Computed values

Formula & Case & Theory & Remark & Result \\
\hline
a-SiO$_{2}$ with an OH site density of 4.1 sites/nm² & reaction O-[C3H9Si]* + ZnEt2 → O-ZnEt* + [C3H9Si]Et (ZnEt2 = diethylzinc) at a full inhibitor layer of (dimethylamino)trimethylsilane (bound by SiMe3(NMe2) + H* → SiC3H9* + C2H7N; 2.8 per nm²), less one molecule per cell,, 1.45 nm² cell, gas at 10 Pa & transition-state theory on r2SCAN+rVV10 & not checked against measurements; one patch of a glass that a learned potential made; the slab has a lower form; with estimated vibrations & log₁₀ of the net reaction rate per surface site (s⁻¹) at 150 °C, side reactions ignored -18.1; log₁₀ of the net reaction rate per surface site (s⁻¹) at 250 °C, side reactions ignored -14.8; log₁₀ of the net reaction rate per surface site (s⁻¹) at 350 °C, side reactions ignored -12.5 \\
amorphous InGaZnO$_{4}$ with a low mass density of 5.24 g cm⁻³ & O atom (of a hydroxyl; neighbours Zn at 1.97 Å (which has 4 O), Zn at 2.17 Å (4 O), In at 2.20 Å (5 O); H at 0.970 Å; 0.97 Å from the defect) at interstitial H (charge +1; as a hydroxyl; nearest metals Zn at 2.4 Å, In at 2.6 Å, Zn at 2.6 Å, Zn at 2.8 Å and In at 2.9 Å), 1 eV broadening, energy scale calibrated to ZnO's measured peak & r2SCAN with half a core hole & such values missed their lab check; a learned potential made the glass & O K-edge onset energy (σ = 0.25 Mb) 534.01 eV; centre of gravity of the oxygen K-edge X-ray absorption spectrum over 528–548 eV 540.12 eV; position of the 1st of 3 absorption peaks at the O K edge 536.9 eV; hν at the 2nd of 3 O K-edge absorption maxima 541.6 eV; oxygen K-edge NEXAFS peak position (3rd peak out of 3) 546.9 eV \\